DFT results

Compound & System & Method & Remark & Result \\
\hline
splitting of adsorbed H$_{2}$ into 2 adsorbed hydrogen atoms on the molybdenum (110) surface carrying 2.7 N(CH$_{3}$)$_{2}$ species per square nanometer & periodic surface cell of 1.12 square nanometres & harmonic transition-state theory on optB88-vdW//rev-vdW-DF2 & the same calculation in rev-vdW-DF2 missed its lab check on clean surfaces' barriers & log10 of the backward rate constant in s⁻¹ (300 °C, per site at unit coverages) 4.1; log10 of the reaction probability per collision from the gas (300 °C, if the layer doesn't block it) 0.0 \\
reaction H2* → 2 H* on Al-terminated RuAl(100) precovered with 7.4 Al per nm² & periodic surface cell of 1.07 square nanometres & harmonic transition-state theory on rev-vdW-DF2 & this method missed its lab check on clean surfaces' barriers & log10 of the backward rate constant in s⁻¹ (300 °C, per site at unit coverages) 7.6; log10 of the reaction probability per collision from the gas (300 °C) -7.1 \\
the reaction Al(CH3)3I* → Al(CH3)2I* + CH3* on Cu(111) & - & harmonic transition-state theory on optB88-vdW//rev-vdW-DF2 & the same calculation in rev-vdW-DF2 missed its lab check on barriers & log10 of the backward rate constant in s⁻¹ (300 °C, per site at unit coverages) 4.1 \\
*AlH(CH3)2Cl + *RhCl2 → *Al(CH3)2Cl + *RhHCl2 on the mixed Al/Rh-terminated RhAl(110) surface & - & harmonic transition-state theory on r2SCAN+rVV10//rev-vdW-DF2 & the same calculation in rev-vdW-DF2 missed its lab check on barriers; close to its periodic image, so may depend on the cell's size; only an estimate, as no saddle converged; further bonds break past the saddle & log10 of the backward rate constant in s⁻¹ (300 °C, per site at unit coverages) 9.2 \\
surface reaction SiH$_{4}$(ads) → SiH$_{3}$(ads) + H(ads) on C49-TiSi$_{2}$(021) with Si termination (lattice parameters a < c < b) & - & harmonic transition-state theory on RPBE//rev-vdW-DF2 & - & log10 of the backward rate constant in s⁻¹ (300 °C, per site at unit coverages) 3.3; log10 of the reaction probability per collision from the gas (300 °C) -6.4 \\
the reaction Ru(acac)2(CO)2* → Ru(acac)(CO)2* + acac* on Ru(10-15) & acac: acetylacetonate & harmonic transition-state theory on RPBE//rev-vdW-DF2 & DFT didn't follow the whole path & log10 of the backward rate constant in s⁻¹ (300 °C, per site at unit coverages) -16.4; log10 of the reaction probability per collision from the gas (300 °C) -10.5 \\
Co(CO)$_{2}$(NO)(a) → Co(CO)(NO)(a) + CO(a) at the Si-terminated CoSi$_{2}$(111) surface & - & harmonic transition-state theory on r2SCAN+rVV10//rev-vdW-DF2 & the same calculation in rev-vdW-DF2 missed its lab check on barriers; no saddle, as the path falls straight to the products; a reactant or product has no intact minimum & log10 of the backward rate constant in s⁻¹ (300 °C, per site at unit coverages) 4.5 \\
the reaction Mo(NH2)Br* → Mo(NH)Br* + H* on Mo/N-terminated β-Mo2N(001) & - & harmonic transition-state theory on RPBE//rev-vdW-DF2 & - & log10 of the backward rate constant in s⁻¹ (300 °C, per site at unit coverages) 1.7 \\